Simulation summary

| compound | space group | case | functional | lowest zone-center optical phonon frequency (negative if imaginary) [cm⁻¹] |
|---|---|---|---|---|
| Mg3ZnS3Te | R3m | using the Cd3ZnS3Te cell parameters | DFT-PBEsol | 79.42 |